HSE06 on r²SCAN geometries predicts that interstitial O at the Ga-core 90° Lomer dislocation in GaAs (space group F-43m) (Burgers vector 1/2⟨110⟩, line along ⟨110⟩, glide plane (001), core structure: 5/7 ring, one defect per 16.0 Å of line) (remark: not checked against measurements; the crystal between the cell's cores is strongly sheared) has a ground-state charge of the core-segregated defect, Fermi level 47% of the gap above the valence band edge of 0.00 e, a lowest-formation-energy charge state in the bulk crystal, E_F − E_V = 47% of E_g of 0.00 e and a 0/-2 charge-state transition energy in the bulk crystal, away from the dislocation, referenced to the bulk valence band edge of 1.26 eV.